DFT results

AgLaMg2F8 in I4/mmm, No. 139
functional: r2SCAN
remark: without LO-TO splitting
top optical phonon: 464 cm⁻¹

Pd2Pt in P-3m1, No. 164, +2% (0001) biaxial strain
functional: EAM (force field)
remark: without LO-TO splitting
top optical phonon: 195 cm⁻¹

Ga3InP3As in Amm2, No. 38, [001] axis strained by +1%, remaining dimensions unchanged
functional: r2SCAN
remark: without LO-TO splitting
top optical phonon: 360 cm⁻¹

Bi2SrBaS5 in Cm, No. 8, sheared by +2.4% between the [100] and [010] axes
functional: r2SCAN
remark: without LO-TO splitting
top optical phonon: 277 cm⁻¹